{"compound": "Y adatom on free-standing O-doped 1H-MoSe2 monolayer (one upper-face Se replaced by O)", "method": "rev-vdW-DF2 on r2SCAN+rVV10 geometries", "remark": "not checked against measurements; assumes that the spin changes freely", "ΔE‡ for passage through the sheet from the most stable site [eV]": 2.73}
{"compound": "tetragonal ditungsten nitride", "space_group": "I4_1/amd", "system": "freestanding 0.21-nm-thick (100)-oriented thin film, conduction along [010] at 300 K, thickness of 1 atomic plane", "method": "PBEsol on rescaled r2SCAN geometries", "remark": "not checked against measurements", "ballistic conductance per unit width [G₀/nm]": 2.65, "Sharvin conductance per unit cross section G_Sh/A [×10¹⁵ S/m²]": 0.961, "ballistic conductance per unit area relative to bulk": 1.05, "relative conductivity σ/σ_bulk (constant-τ approximation, same τ for both)": 0.696, "relative contribution of the higher-conductance spin channel to the ballistic conductance [%]": 50}
{"compound": "F-terminated Si0.5Ge0.5(100)-(2×1) surface with one F per dimer atom", "system": "etch step (*Ge)GeF3 → *GeF + GeF2(g) (GeF2 leaving; once the site has reacted with 2 F2), 1.22 nm^2 surface supercell", "method": "ωB97M-V//r2SCAN+rVV10", "remark": "not checked against measurements; one random arrangement of the alloy; other bonds change too", "ΔE_rxn (to adsorbed products) [eV]": 0.57}
{"compound": "hafnium zirconate", "space_group": "Pc", "system": "carbon-lanthanum pair (CO–LaZr), polar orthorhombic phase, Hf and Zr in alternate (001) planes, charge 0, spin 1/2, on the O site with 1 Hf and 2 Zr at a mean 2.11 Å, about C1 symmetry, nucleus: Zr with 7 O at 2.00 to 2.45 Å and 1 C at 2.18 Å, 2.18 Å from the atom with the most spin", "method": "PBEsol on HSE06 geometries", "remark": "the isotropic part is numerically unsure by about 3 MHz; the isotropic part lacks core polarization", "a_iso(⁹¹Zr) [MHz]": -8.95}
{"compound": "InAs", "space_group": "F-43m", "system": "in compression along [100], other stresses relaxed", "method": "r²SCAN", "σ_true (compression positive) at compressive strain ε = 24% [GPa]": 5.72, "σ_true (compression positive) at compressive strain ε = 26% [GPa]": 5.75, "σ_true (compression positive) at compressive strain ε = 28% [GPa]": 5.72, "σ_true (compression positive) at compressive strain ε = 30% [GPa]": 5.67}
{"compound": "cubic elemental rhodium", "space_group": "Fm-3m", "system": "randomly distributed As_Rh substitutional defects, concentration of 12.0 per 100 host sites", "method": "r2SCAN on PBEsol geometries", "Fermi-level DOS per atom [states/(eV atom)]": 1.1}
{"compound": "atomic oxygen adsorbed on the Ir(111) surface at a cyclopentadienyl precoverage of 1.2 nm⁻²", "system": "cell cross-section 1.61 nm^2", "method": "rev-vdW-DF2", "net Bader charge of the adsorbate [e]": -0.80, "change in surface work function after adsorption [eV]": 0.02, "upper end of the adsorbate's harmonic vibrational spectrum [cm⁻¹]": 487}
{"compound": "H-covered Si(100)-p(2×1) with all dimers doubly occupied (one H per dimer Si)", "system": "C atom (in C9H17N2Zr; bonded to 3 H and N; one of 4 alike) of the adsorbed product of the step Si-H* + ZrCp(NMe2)3 → Si-Zr(C5H5)(NMe2)2* + HNMe2, adsorbate coverage of 0.85 per nm²", "method": "r2SCAN+rVV10", "remark": "the product may have lower forms", "distance from C to its nearest bonded H neighbour [Å]": 1.09, "largest bonded C–H distance [Å]": 1.10, "r(C-N) [Å]": 1.45, "vertical offset Δz from the highest non-H atom of the pre-adsorption surface [Å]": 3.7}
{"compound": "orthorhombic antipolar HfO2 (space group No. 61, Pbca) containing magnesium on 6.25% of its cation sites and charge-balancing oxygen vacancies on 3.12% of its O sites", "system": "coherent with the (001) plane of the polar phase at -2% biaxial strain, in its own most stable orientation, one SQS supercell (Hf30Mg2O62)", "method": "HSE06 on r2SCAN+rVV10 geometries", "remark": "not checked against measurements", "calculated band gap (counting any defect levels) [eV]": 5.6}
{"compound": "clean (0001) surface of titanium", "system": "C atom (in C5HF4O2; bonded to 2 F and C; one of 2 alike) of reacted hexafluoroacetylacetone (enol) (split into C5HF4O2 (on Ti), 2 × F (on Ti) and H (on Ti)), adsorbate coverage of 0.84 per nm²", "method": "RPBE ΔSCF on r2SCAN+rVV10 geometries", "remark": "not checked against measurements; other products may be lower", "core-level C 1s binding-energy shift (relative to C bonded to 3 F and C in gaseous Hhfac, a mean over 2 such atoms, after adding the adsorbate-free surface's work function) [eV]": -6.00}
{"compound": "cubic ruthenium monosilicide", "space_group": "Pm-3m", "system": "vacancy-mediated scandium diffusion, Si-substitutional, in a pair with V_Si, rich limits at Δμ_i = 0 or zero vacancy formation energy, whichever is reached first, without other compounds", "method": "optB86b-vdW on r2SCAN geometries", "remark": "the same calculation in r2SCAN missed its lab check; diffusion in real samples may be far faster", "activation energy of diffusion with equilibrium vacancies, Ru-rich [eV]": 3.19, "activation energy of diffusion with equilibrium vacancies, Si-rich [eV]": 3.79}
{"compound": "amorphous phase of In-Ga-Zn-O with 2:3:1 cation stoichiometry", "system": "O atom (bonded to 1 In, 1 Ga and 1 Zn; 3.78 Å from the defect) at an O vacancy holding two H (charge 0; as two H on metals; the missing O was bonded to 2 In and 2 Ga; nearest metals Ga at 2.2 Å, In at 2.3 Å, In at 2.4 Å, Ga at 2.5 Å and In at 3.4 Å)", "method": "r²SCAN", "remark": "such values missed their lab check; a learned potential made the glass", "C_Q(¹⁷O) [MHz]": 5.10, "η (EFG)": 0.16}